Calculated properties

Task: estimate the r²SCAN result for glassy Al22Mo49Si29 (remark: a learned potential made the glass).
Answer: Kubo–Greenwood electrical resistivity at room temperature 215 μΩ-cm